DFT (PBEsol) gives Ba2PdPH in P2_1/m an E_form of -0.82 eV/atom.

MACE-MPA-0+D3(BJ) (machine-learned potential) gives Ca2HgBr6 in C2/m an E_form of -1.81 eV/atom.

PET-MAD-S 1.6 (machine-learned potential) predicts that ZrSn2TiTe8 in C2/m (remark: doubtful: it includes the strain energy of another functional's geometry) has an E_form of -0.52 eV/atom.

r2SCAN meta-GGA predicts that Lu3NiGa2Ge3 in P-62m has an E_form of -0.59 eV/atom.

DFT-LDA gives RuB2 in Pmmn (remark: doubtful: it includes the strain energy of another functional's geometry) an E_form of -0.29 eV/atom.

DFT-LDA predicts that VMo3 in Fm-3m (remark: doubtful: it includes the strain energy of another functional's geometry) has an E_form of -0.09 eV/atom.

r2SCAN+SOC gives In3AlAs2Sb2 in R3m an E_form of -0.29 eV/atom.

PET-MAD-S 1.6 (machine-learned potential) gives TiBi4 in C2/c an E_form of -0.01 eV/atom.